DFT results

Crystal; Symmetry; System; Theory; Remark; Result; experiment
Pb₆Cd₂SeTe₇; Pm, No. 6; neutral Te-on-Pb antisite (Te_{Pb}) (site 5 of 6), 32-atom cell, from the pure elements; DFT (LDA); doubtful: it includes the strain energy of another functional's geometry; defect formation energy 1.1 eV; -
Be₆Mn₈Si₆O₂₄SeS; P23, No. 195; -; DFT (r2SCAN); "not the ground state; doubtful: two programs disagree under PBEsol"; electron band mass 0.41 m0; -
Ti2TaIr; P4/mmm; (110) surface, 4.4 Å film; DFT (LDA); -; electron work function 4.5 eV; -
ordered Mg₀.₂₅Cd₀.₇₅Se; P4̄3m, No. 215; -; DFT (r2SCAN); -; "calculated maximum gap around the Fermi energy 1.570 eV; calculated HOMO-LUMO gap 1.570 eV"; -
TaIr; Pmma, No. 51; W on the Ir site (W_{Ir}) (site 1 of 2), 16.7% W; vdW-DF3-opt2; -; DOS near EF (about ±0.4 eV) 0.737 states/eV per atom; -
BaRh2GeP; I4mm; (100) surface, 4.0 Å film; PBEsol+DMFT; -; "largest local d moment surviving at long times in the paramagnet 0.056 μ_B; max. d-shell μ_inst 1.157 μ_B; quasiparticle mass enhancement 1/Z 1.059"; -
Ta₃WRu₂ (101); P4/mmm, No. 123; 6.0 Å film; GAM; -; DOS near EF (about ±0.2 eV) 1.138 states/eV per atom; -
chalcopyrite CuGaTe2; I-42d; -; evGW0@r2SCAN; -; "calculated maximum gap around the Fermi energy 1.238 eV; calculated HOMO-LUMO gap 1.238 eV"; band gap = 1.24 eV (300 K, p-type)
YPd₇Si₂ (100); I4/mmm, No. 139; 6.0 Å film; r2SCAN+D3(BJ); -; electron work function 4.4 eV; -
TaRh₂Ni (100); I4/mmm, No. 139; 3.9 Å film; DFT-PBEsol; -; surface energy σ 2.7 J/m²; -
Ba2MgAu; R3m; -; DFT-PBEsol; -; θD from elastic constants 89.51 K; -
Hf₂Ni₃; Cmce, No. 64; -; DFT (LDA); -; DOS near EF (about ±0.4 eV) 0.936 states/eV per atom; -
Cs2CuAuCl6; I4/mmm; (100) surface, 14.2 Å film; DFT (r2SCAN); -; ionization potential 6.0 eV; -
TaNi₂Au; Fmmm, No. 69; -; EAM (force field); -; "second-order elastic constant C44 85.68 GPa; ν_VRH 0.418; polycrystalline longitudinal sound velocity 3.620 km s⁻¹; S-wave velocity of the polycrystalline material 1.357 km s⁻¹; θD from elastic constants 190.4 K"; -
Cs₄CdZnPb₂; C2/m, No. 12; Ag on the Cd site (Ag_{Cd}), 1 in 4; DFT (r2SCAN); -; "net μ_spin per cell 1 μ_B; highest spin magnetic moment among all atomic sites 0.086 μ_B"; -
Sc₂InN₃; P4/mmm, No. 123; S on the N site (S_{N}) (next to 1 In and 5 Sc), 1 in 24; DFT-PBEsol; -; ΔE_sub 1.0 eV; -
Ti₄In₃ (0001); P6₃/m, No. 176; 11.8 Å film; hybrid DFT (HSE06); doubtful: it includes the strain energy of another functional's geometry; surface energy σ 1.3 J/m²; -
Si6CSn4Ge; P1; -; DFT (r2SCAN); -; mean Sn–neighbor distance (4 nearest neighbors) 2.590 Å; -
Pt4Ni5; I4/mmm; (100) surface, 15.6 Å film; HSEsol; doubtful: it includes the strain energy of another functional's geometry; surface energy σ 1.7 J/m²; -
Rb₂RuCl₄Br₂ (100); I4/mmm, No. 139; 10.7 Å film; DFT-PBEsol; -; total magnetic moment per atom 0.2 Bohr magnetons per atom; -
Ru₂IrO₆ (101̄1); P3̄m1, No. 164; 11.2 Å film; BEEF-vdW; -; electron work function 6.2 eV; -
Ti4NbMo3C4; R3m; neutral H interstitial, 24-atom cell, from the pure elements; DFT (r2SCAN); -; defect formation energy -0.7 eV; -
CrPd₂O₆; -; neutral Cr-on-Pd antisite (Cr_{Pd}) in a sheet, 27-atom cell; HSEsol; doubtful; electron affinity χ 7.5 eV; -
Ca2Pd2In3; C2/m; -; DFT (r2SCAN); -; shortest interatomic distance 2.733 Å; -